First-principles data

formula & space group & system & functional & strain along the (0001) plane normal [%] \\
\hline
ScGe2SbTe5 & P3m1 & +1% biaxial strain in the (0001) plane & rev-vdW-DF2 & -0.813 \\
Na2TaNbO6 & R3 & -2% biaxial strain in the (0001) plane & DFT-PBE & 1.224 \\